CdHgS2 in P-4m2, Zn substituting for Cd, 1 in 8; DFT (r2SCAN); lattice constant a: 4.161 Å; lattice constant c: 5.860 Å; mean distance from the doped site to its 4 nearest neighbours: 2.356 Å; change in volume per atom: -1.716 %